With r2SCAN+U, we obtain for Cs2PuI2Cl4 in C2/m a magnitude of e²qQ/h at the I site of 309 MHz, a highest-frequency I NQR line of 92.6 MHz, an electric field gradient V_zz at Cl of 3.89 ×10²¹ V/m², an electric field gradient asymmetry η at the chlorine nucleus of 0.11, a magnitude of e²qQ/h at the Cl site of 7.68 MHz and a highest-frequency Cl NQR line of 3.85 MHz. Calculations on VCrB in Cmcm with DFT-r2SCAN yield a magnitude of e²qQ/h at the Cr site of 4.48 MHz, a highest-frequency Cr NQR line of 2.32 MHz, an electric field gradient V_zz at B of 0.09 ×10²¹ V/m², an electric field gradient asymmetry η at the boron nucleus of 0.45, a magnitude of e²qQ/h at the B site of 0.084 MHz and a highest-frequency B NQR line of 0.044 MHz. Calculations on MnPdTiSe4 in Cm with DFT-r2SCAN yield a magnitude of e²qQ/h at the Ti site of 16.2 MHz and a highest-frequency Ti NQR line of 3.46 MHz. Calculations on La2ScAlO in P4/mmm with DFT-r2SCAN yield a magnitude of e²qQ/h at the Sc site of 38.1 MHz, a highest-frequency Sc NQR line of 8.17 MHz, an electric field gradient V_zz at Al of -0.76 ×10²¹ V/m², an electric field gradient asymmetry η at the aluminum nucleus of 0.00, a magnitude of e²qQ/h at the Al site of 2.69 MHz and a highest-frequency Al NQR line of 0.807 MHz. With DFT-r2SCAN, we obtain for TaCuAu2 in P4mm a magnitude of e²qQ/h at the Cu site of 9.28 MHz and a highest-frequency Cu NQR line of 4.64 MHz. Calculations on Na2InGaO4 in P2/m with DFT-r2SCAN yield a magnitude of e²qQ/h at the Ga site of 11.6 MHz and a highest-frequency Ga NQR line of 6.08 MHz. Calculations on Au5Ga2Ge2 in C2/m with DFT-r2SCAN yield a magnitude of e²qQ/h at the Ge site of 27.2 MHz and a highest-frequency Ge NQR line of 4.53 MHz. Calculations on Rh2ZnB in R3m with DFT-r2SCAN yield a magnitude of e²qQ/h at the B site of 0.164 MHz and a highest-frequency B NQR line of 0.082 MHz. With r2SCAN+U, we obtain for ZnNiO(AsO4) in Pnma a magnitude of e²qQ/h at the Ni site of 10.1 MHz, a highest-frequency Ni NQR line of 5.31 MHz, an electric field gradient V_zz at As of -2.67 ×10²¹ V/m², an electric field gradient asymmetry η at the arsenic nucleus of 0.13, a magnitude of e²qQ/h at the As site of 20.1 MHz and a highest-frequency As NQR line of 10.1 MHz. With r2SCAN+rVV10, we obtain for GeNbTe6 in C2/m a magnitude of e²qQ/h at the Nb site of 51.8 MHz and a highest-frequency Nb NQR line of 8.42 MHz. Calculations on Y4GeAsS2 in P2/m with DFT-r2SCAN yield a magnitude of e²qQ/h at the As site of 15.6 MHz and a highest-frequency As NQR line of 8.04 MHz. With DFT-r2SCAN, we obtain for SrMnNiP2 in I-4m2 a magnitude of e²qQ/h at the Mn site of 28.5 MHz, a highest-frequency Mn NQR line of 8.56 MHz, an electric field gradient V_zz at Ni of 2.09 ×10²¹ V/m², an electric field gradient asymmetry η at the nickel nucleus of 0.00, a magnitude of e²qQ/h at the Ni site of 8.20 MHz and a highest-frequency Ni NQR line of 4.10 MHz. With r2SCAN+rVV10, we obtain for CsKPtSe2 in Imm2 a magnitude of e²qQ/h at the K site of 2.11 MHz, a highest-frequency K NQR line of 1.18 MHz, an electric field gradient V_zz at Se of -23.6 ×10²¹ V/m² and an electric field gradient asymmetry η at the selenium nucleus of 0.43. Calculations on Mg2TaVO6 in P21/m with r2SCAN+U yield a magnitude of e²qQ/h at the V site of 10.4 MHz and a highest-frequency V NQR line of 2.23 MHz. Calculations on La6Co2In in C2/m with DFT-r2SCAN yield a magnitude of e²qQ/h at the In site of 49.2 MHz and a highest-frequency In NQR line of 8.02 MHz. Calculations on C7H7ClCoN2O4 in C2/c with r2SCAN+rVV10 yield a magnitude of e²qQ/h at the N site of 2.27 MHz, a highest-frequency N NQR line of 1.72 MHz, an electric field gradient V_zz at Cl of -5.57 ×10²¹ V/m², an electric field gradient asymmetry η at the chlorine nucleus of 0.66, a magnitude of e²qQ/h at the Cl site of 11.0 MHz and a highest-frequency Cl NQR line of 5.89 MHz.